Simulation summary

Zr2TiIr2RhIn3 (Amm2); rMS-RPBEl (remark: doubtful: the average over energy may be far from the value at the Fermi level itself, and can even change the other way); electronic density of states near the Fermi level (within about 0.4 eV) 0.476 states/eV per atom
Sn3GeO8 (C222), point defect v_O^{0} (site 2 of 3), 36-atom host supercell, chemical potentials taken from the elemental phases; MACE-MPA-0 (machine-learned potential); energy of formation 3.87 eV
MnB2TiO6 (R-3), point defect H_i^{0}, supercell size: 40 atoms; r²SCAN; net μ_spin per cell 21 μ_B; largest local spin magnetic moment μ_spin 4.396 μ_B
InGa3Sb4 (P3m1), Cd substituting for In, 1 in 4; r²SCAN; calculated ε(lowest unoccupied) − ε(highest occupied) 0.000 eV